glassy Ga<sub>2</sub>O<sub>3</sub>, O atom (bonded to 3 Ga; 3.15 Å from the defect) at interstitial H (charge -1; as a hydroxyl; nearest metals Ga at 2.4 Å, Ga at 2.4 Å, Ga at 2.5 Å, Ga at 3.0 Å and Ga at 3.2 Å) by r²SCAN (remark: not checked against measurements; a learned potential made the glass; metals trap two of the electrons; without the cell's charged background, about 0.2 eV higher per unit of positive charge; with the core hole its sign may differ) -> ΔE<sub>B</sub>(O 1s, initial state) with respect to the pristine-film O average -0.36 eV, initial-state contribution to the O 1s binding energy shift, referenced to the same atom with no defect present -0.05 eV
amorphous In-Ga-Zn-O (In:Ga:Zn = 1:4:1), O atom (neighbours Ga at 1.83 Å (which has 5 O), Zn at 1.83 Å (4 O), Ga at 1.92 Å (3 O); 2.42 Å from the defect) at an O vacancy holding one H (charge -1; as H on metal; the missing O was bonded to 2 Ga and 1 Zn; nearest metals Ga at 1.5 Å, Ga at 1.5 Å, Zn at 2.1 Å, Zn at 3.5 Å and Zn at 3.6 Å) by r²SCAN (remark: not checked against measurements; a learned potential made the glass; metals trap two of the electrons, and in HSE06 such forms are almost never as stable as charge +1; without the cell's charged background, about 0.2 eV higher per unit of positive charge; with the core hole its sign may differ) -> ΔE<sub>B</sub>(O 1s, initial state) with respect to the pristine-film O average -0.55 eV, initial-state contribution to the O 1s binding energy shift, referenced to the same atom with no defect present -0.56 eV